DFT results

With r2SCAN+rVV10//rev-vdW-DF2, we obtain for NH2 adsorbed on Ru(10-15) precovered with 1.2 dmpd per nm² (1.69 nm² cell, dmpd: 2,4-dimethylpentadienyl) (remark: the same calculation in rev-vdW-DF2 missed its lab check on clean surfaces; the clean surface's cell may differ in width) a coverage-induced change in adsorption energy from the clean surface (positive if weaker) of 0.22 eV.
Calculations on adsorbed Si2Cl6 on the Ni-terminated δ-phase Ni2Si(100) slab (lattice parameters b < a < c) with a preadsorbed Si coverage of 13.4 nm⁻² (cell cross-section 1.05 nm^2) with RPBE//rev-vdW-DF2 (remark: the same calculation in rev-vdW-DF2 missed its lab check on clean surfaces; it binds differently on the clean surface) yield a coverage-induced change in adsorption energy from the clean surface (positive if weaker) of 0.17 eV.
Calculations on H2 adsorbed on Ir(111) with an Cl precoverage of 7.8 nm⁻² (cell cross-section 1.03 nm^2) with RPBE//rev-vdW-DF2 (remark: the same calculation in rev-vdW-DF2 missed its lab check on clean surfaces; the search may have missed a lower arrangement of the layer; it binds differently on the clean surface) yield a coverage-induced change in adsorption energy from the clean surface (positive if weaker) of 0.05 eV.
With rev-vdW-DF2, we obtain for Al(CH3)2Cl adsorbed on Al-terminated RuAl(100) precovered with 1.9 dmbd per nm² (1.61 nm² cell, dmbd: 2,3-dimethylbutadiene) (remark: this method missed its lab check on clean surfaces; the clean surface's cell may differ in width) a coverage-induced change in adsorption energy from the clean surface (positive if weaker) of 0.18 eV.